crystal	symmetry	functional	electrons per atom (filled shells, Ge 4p)	band centre from the Fermi level (filled shells, Ge 4p) [eV]	electrons per atom (filled shells, C 2p)	band centre from the Fermi level (filled shells, C 2p) [eV]
Sc2Mn2Ge2C	I4/mmm	DFT (r2SCAN)	3.3	-2.82	3.5	-4.18